Computed values

Compound; Symmetry; Case; Method; Result
cubic LaGaO3 (lanthanum gallium oxide); No. 221; -; PBEsol; "transverse acoustic velocity v_T in polycrystalline form 3.848 km/s; elastic Debye temperature θ_D 563.4 K"
CrW3C2N2; Fmm2; -; PBEsol; distance from N to its farthest first-shell neighbor 2.196 Å
monoclinic In3Ga2AlP6; No. 8; -; MACE-MPA-0 (machine-learned potential); lowest zone-center optical phonon frequency (negative if imaginary) 63.05 1/cm
monoclinic Ge8SSe7; No. 8; (001)-plane biaxial strain: +2.4%; LDA; average electron effective mass 0.26 mₑ
rhombohedral Mg4Zn3O7; No. 160; -; PBE; atomic volume 10 Å³ per atom
tetragonal EuFe4Co5Ge4; No. 140; -; PBE+U; E_form -0.1 eV atom⁻¹
Cd2SSe; P3m1; -; PBEsol; atomic volume 26 Å³ per atom
trigonal HfVN2; No. 156; -; MACE-MPA-0 (machine-learned potential); "shear modulus (VRH average) 116.4 GPa; aggregate Young's modulus Y (VRH) 301.1 GPa; C11 394.8 GPa; C12 165.4 GPa; C13 169.8 GPa; C33 388.5 GPa"